Computed values

When a Zn atom (neighbours O at 1.89, 1.93 and 1.98 Å; H at 1.74 Å; nearest metal Ga at 2.93 Å; 1.74 Å from the defect) at an O vacancy holding one H (charge 0; as H on metal; the missing O was bonded to 2 Ga and 1 Zn; nearest metals Ga at 1.8 Å, Zn at 2.0 Å, Ga at 2.2 Å, Ga at 2.6 Å and Ga at 2.8 Å) in amorphous Ga-Zn-O with Ga:Zn = 5:1 is calculated with r²SCAN (remark: a learned potential made the glass; it may ionize in a larger cell; this form is never the stable one in HSE06), the local s spin magnetization inside the PAW sphere is 0.011 electrons, the atomic p spin population (PAW sphere) is 0.017 electrons and the d-projected spin population within the atomic PAW sphere is 0.007 electrons.
We ran r²SCAN on an O atom (neighbours Ga at 1.83 Å (which has 4 O), Ga at 1.87 Å (3 O), Ga at 1.95 Å (5 O); 3.24 Å from the defect) at an O vacancy holding one H (charge 0; as H on metal; the missing O was bonded to 3 Ga; nearest metals Ga at 1.9 Å, Ga at 1.9 Å, Ga at 2.5 Å, Ga at 3.3 Å and Ga at 3.5 Å) in amorphous In-Ga-O with In:Ga = 1:5 (remark: a learned potential made the glass; this form is never the stable one in HSE06) and found that its local s spin magnetization inside the PAW sphere is 0.006 electrons and its atomic p spin population (PAW sphere) is 0.042 electrons.